Calculated properties

| formula | system | method | shortest bond length between an C atom of the adsorbate and an W atom of the surface [angstrom] | maximum adsorption-induced C–O bond length change [angstrom] |
|---|---|---|---|---|
| CO/monoclinic WO3(001) adsorption system, bare surface | not dissociated, surface concentration 0.92E14 cm-2 | r²SCAN+rVV10 | 2.53 | -0.007 |